Calculated properties

InBi (P4/nmm), spin polarization neglected
functional: r2SCAN
ρ<sub>calc</sub>: 8.50 g/cm³
cohesive energy E<sub>c</sub>: 2.37 eV per atom
DOS at the Fermi level: 0.25 per eV per atom

KLiBe2H6 (I4/mmm)
functional: r2SCAN
ρ<sub>calc</sub>: 1.05 g/cm³
E<sub>hull</sub> (compound itself excluded from the hull): 26 meV per atom
cohesive energy E<sub>c</sub>: 2.66 eV per atom

CsYZnTe<sub>3</sub> (Cmcm)
functional: r2SCAN
ρ<sub>calc</sub>: 5.02 g/cm³
E<sub>hull</sub> (compound itself excluded from the hull): -22 meV per atom
cohesive energy E<sub>c</sub>: 3.50 eV per atom
experiment: density = 5.229 g/cm³ (orthorhombic, 153 K, X-ray density)

SnMo<sub>6</sub>S<sub>8</sub> (R-3)
functional: PBEsol
ρ<sub>calc</sub>: 5.88 g/cm³
DOS at the Fermi level: 0.54 per eV per atom